First-principles data

Calculations on LaEuAl8 in Cmmm, No. 65 with PET-OMat-S (machine-learned potential) yield a formation energy of -0.33 eV/atom. With PBE0@PBE, we obtain for Cd6SeSTe4 in P3, No. 143 a computed smallest direct gap of 1.820 eV. With GGA-PBE, we obtain for Cr3CuAl2C in Fd-3m, No. 227 a formation energy of -0.10 eV/atom. With GGA-PBEsol, we obtain for Sc2GeSiO7 in Cm, No. 8 a mean electron effective mass of 2.22 m_e. With GLLB-SC, we obtain for a 2D form of BiSbTe3 a computed band gap of 1.43 eV. Calculations on ZnIn6SnN8 in P3m1 with mBJ yield a computed smallest direct gap of 0.411 eV. With PBE+D3(BJ), we obtain for CuBiSe2 in Pmmn, No. 59 (+2.4% (010) biaxial strain, out-of-plane dimension fixed) (remark: doubtful) a mean in-plane stress, positive in tension of 3.374 GPa. With HSE06@PBE, we obtain for a sheet of SnPtS4 (+1% biaxial strain in its plane) an electron affinity of 4.67 eV. With GGA-PBE, we obtain for InGaSe3 in P63/mmc a volume of 25.9 Å³/atom. Calculations on Sn3Si5C4Ge4 in P3m1, No. 156 (pressure: 5 GPa) with GGA-PBEsol yield a density of states within about 0.4 eV of the Fermi level of 0.218 states/eV per atom. With DFT-LDA, we obtain for Al4Se3S in P3m1, No. 156 a bulk modulus of 34 GPa. With optB88-vdW, we obtain for cubic CsPbCl3 in Pm-3m, No. 221 a mean electron effective mass of 0.27 m_e. With Stillinger-Weber (force field), we obtain for HgZn3S4 in Pm, No. 6 (+3% (010) biaxial strain, out-of-plane dimension fixed) a lowest optical phonon at the zone centre (negative if imaginary) of 63.14 cm⁻¹. Calculations on SnSi3O8 in P3m1, No. 156 with GGA-PBE yield a formation energy of -2.34 eV/atom. With DFT-LDA, we obtain for CoAl2 in P-3m1, No. 164 (pressure: 2 GPa) a density of states within about 0.2 eV of the Fermi level of 0.649 states/eV per atom, a spin polarisation near the Fermi level of 1.20 % and a largest spin moment on one atom of 0.212 μB. Calculations on Al2AsBi in P3m1, No. 156 with GGA-PBEsol (remark: doubtful) yield a shear modulus (Hill average) of 24.92 GPa, a Young's modulus (Hill average) of 64.84 GPa, an elastic constant C11 of 88.39 GPa, an elastic constant C12 of 45.03 GPa, an elastic constant C13 of 27.48 GPa and an elastic constant C33 of 112.7 GPa.